Calculated properties

With r2SCAN, we obtain for amorphous indium gallium zinc oxide (In:Ga:Zn = 1:1:2 in atomic ratio) with interstitial oxygen (at a site where it rests at charge 0 as a peroxide ion, with O bonded to Ga at 1.93 Å, In at 2.19 Å, and O bonded to In at 2.07 Å, Zn at 2.20 Å, Fermi level at the conduction band minimum, against ½O2) (remark: a learned potential made the glass; not checked against measurements, and a related check on crystals missed; one site in one model) a ΔE_f (charge 0) of 0.95 eV and a ΔE_f (charge -2) of -0.59 eV.